Calculated properties

Formula & Space group & System & Theory & Longitudinal modulus, as AMSET was given it [GPa] \\
\hline
InCsI2 & R-3m & temperature: 600, bands: hse06, carriers: electrons, doping: 19 & strained cells' stresses (r2SCAN+rVV10) & 21 \\
MgTe & F-43m & temperature: 600, bands: hse06, carriers: electrons, doping: 19 & strained cells' stresses (r2SCAN) & 61 \\